Simulation summary

an extra Au atom in hydrogenated amorphous silicon carbonitride (SiCN:H) with 39% H, charge 0, mean over cells
functional: r2SCAN meta-GGA
remark: the glass is a bond-switching model; charge or spin leaves the guest in some cells
Bader charge of Au (at the transition state of migration): -0.06 e
net spin moment (at the transition state of migration): 1 μB
distance from Au to its nearest atom (at the transition state of migration): 1.88 Å
strain energy of the glass (at the transition state of migration): 1.83 eV

hexagonal zirconium boride (ZrB2) [P6/mmm], vacancy-mediated migration of Au, on Zr's site, paired with a vacancy of Zr
functional: r2SCAN meta-GGA
Bader charge of Au (at the transition state): -0.46 e
magnetic moment of Au (at the transition state): 0 μB
relaxation volume (at the transition state): 4.4 Å³
shortest Au-B distance (at the transition state): 2.30 Å
shortest Au-Zr distance (at the transition state): 2.74 Å